HSE06 with spin–orbit coupling gives p-type carriers in Pt₂NiGe (space group Fmmm, No. 69) a Seebeck coefficient at room temperature and a carrier concentration of 1e+18 cm⁻³ of 20 μV/K, a Seebeck coefficient at room temperature and a carrier concentration of 1e+19 cm⁻³ of 20 μV/K, a Seebeck coefficient at room temperature and a carrier concentration of 1e+20 cm⁻³ of 25 μV/K and a Seebeck coefficient at room temperature and a carrier concentration of 1e+21 cm⁻³ of 40 μV/K.
r2SCAN with spin–orbit coupling predicts that p-type carriers in Ca₂ZnAsN (space group P2₁/m, No. 11) (remark: The undoped crystal's own electrons and holes change the coefficient by 10 μV/K or more up to 10¹⁸ per cm³ at 900 K, and the second set's often at heavier doping and lower temperature too. Those values hang on the gap, and on giving electrons and holes the same relaxation time. r2SCAN usually makes a gap too narrow. HSE06 gives these bands a gap of 1.45 eV) has a Seebeck coefficient at room temperature and a carrier concentration of 1e+18 cm⁻³ of 411 μV/K, a Seebeck coefficient at room temperature and a carrier concentration of 1e+19 cm⁻³ of 221 μV/K, a Seebeck coefficient at room temperature and a carrier concentration of 1e+20 cm⁻³ of 80 μV/K and a Seebeck coefficient at room temperature and a carrier concentration of 1e+21 cm⁻³ of 19 μV/K.